Formula	Symmetry	Theory	Result
Ca2Ni2GeSi	#99	r2SCAN meta-GGA	ρλ product along the least favorable axis 29.8 ×10⁻¹⁶ Ω m²
K5NaCe2(SO4)6	C2/m	r2SCAN+U	calculated Eg 2.05 eV